DFT results

r²SCAN predicts that Ir32In15B32P in #12 has a density of 13.60 g/cm³, an energy above competing phases of 62 meV/atom, a cohesive energy of 6.01 eV/atom and a states at Fermi level of 0.35 per eV per atom.